Simulation summary

According to transition-state theory on rev-vdW-DF2//r2SCAN+rVV10, the reaction [C3H8Si]H* + RuO4 → [C3H8Si]ORuO2(OH)* at a full inhibitor layer of (dimethylamino)trimethylsilane (bound by SiMe3(NMe2) + H* → SiC3H9* + C2H7N; 2.8 per nm²), less one molecule per cell, on amorphous SiO₂ with 4.1×10¹⁴ OH/cm² (at a gas pressure of 10 Pa, in a 1.45 nm² simulation cell) (remark: not checked against measurements; one patch of a glass that a learned potential made; the slab has a lower form; with estimated vibrations) has an Arrhenius activation energy at 250 °C, relative to the adsorbed state of 1.19 eV, a log10[k(250 °C)/s⁻¹] for the adsorbed precursor state reacting of 0.1, a log10 kr (reverse reaction, kr in s⁻¹) at 250 °C of 0.1 and a decadic logarithm of the reaction probability per incident molecule at 250 °C of -13.2.